1. low-density a-InGaZnO$_4$ (ρ = 5.53 g/cm³), O atom (bonded to 1 In and 3 Zn; 3.57 Å from the defect) at an O vacancy (charge +2; the missing O was bonded to 3 Ga and 1 Zn; nearest metals Ga at 2.1 Å, Zn at 2.3 Å, Ga at 2.4 Å, Ga at 2.4 Å and Ga at 3.1 Å): HSE06 on r²SCAN geometries (remark: such values missed their lab check; a learned potential made the glass) ¹⁷O QCC (C_Q) -2.21 MHz
2. amorphous indium gallium zinc oxide with an atomic ratio of In:Ga:Zn = 5:1:6, O atom (bonded to 4 Zn; 3.38 Å from the defect) at an O vacancy holding one H (charge +1; as H on metal; the missing O was bonded to 2 In and 2 Zn; nearest metals Zn at 2.0 Å, In at 2.3 Å, Zn at 2.4 Å, In at 2.5 Å and Zn at 2.9 Å): r2SCAN meta-GGA (remark: such values missed their lab check; a learned potential made the glass) ¹⁷O QCC (C_Q) -3.43 MHz, asymmetry parameter η of the electric field gradient tensor 0.57
3. amorphous indium gallium zinc oxide with an atomic ratio of In:Ga:Zn = 3:1:2, O atom (bonded to 2 In, 1 Ga and 1 Zn at 1.93 to 2.47 Å), defect-free, quenched sample 4: HSE06 on r²SCAN geometries (remark: such values missed their lab check; a learned potential made the glass) ¹⁷O QCC (C_Q) 1.96 MHz
4. amorphous indium gallium zinc oxide with an atomic ratio of In:Ga:Zn = 5:1:3, O atom (bonded to 3 In; 2.97 Å from the defect) at an O vacancy holding two H (charge 0; as two H on metals; the missing O was bonded to 3 In and 1 Zn; nearest metals In at 2.0 Å, In at 2.5 Å, Zn at 2.5 Å, In at 2.7 Å and In at 2.8 Å): LAK on r²SCAN geometries (remark: such values missed their lab check; a learned potential made the glass; includes a lasting rearrangement of the glass) ¹⁷O QCC (C_Q) 4.22 MHz